Simulation summary

diffusive transport of tin in the bulk of rhodium / DFT (r2SCAN) (remark: this method missed its lab check) / migration barrier of the pair of substitutional Sn and a vacancy on Rh sites: 1.92 eV